Simulation summary

| Formula | System | Functional | Remark | Energy of the transition state relative to the neutral dangling bond alone and H2O in the gas [eV] | Energy of the final state relative to the neutral dangling bond alone and H2O in the gas [eV] |
|---|---|---|---|---|---|
| Si₂Ge≡Si• centre near the interface of SiO₂ on Si₀.₇₅Ge₀.₂₅(110) pseudomorphically strained to Si | 0.8 Å into the Si0.75Ge0.25 from interface 2, total charge 0, reaction: Si• + H2O → Si-OH + H | HISS | one path at one site in one model; the bonds that change differ from those named; the released atom ends up bonded, not free; an end point may not be fully relaxed; not checked against measurements | 1.29 | 0.76 |
| a Ga dangling bond (backed by three As) near the interface of HfO2 on GaAs(110) | 1.0 Å into the GaAs from interface 1, the upper (110) face of GaAs against HfO2, total charge 0, reaction: Ga• + H2O → Ga-OH + H | LC-ωPBE | one path at one site in one model; the released atom ends up bonded, not free; may include a change elsewhere in the stack; not checked against measurements | 0.71 | -0.35 |